Computed values

## O4 W1 Zr1 in I41/amd, #141
r2SCAN+U results
second-order elastic constant C11: 580 GPa
second-order elastic constant C12: 124 GPa
second-order elastic constant C13: 133 GPa
second-order elastic constant C33: 574 GPa
second-order elastic constant C44: 108 GPa
second-order elastic constant C66: 98.8 GPa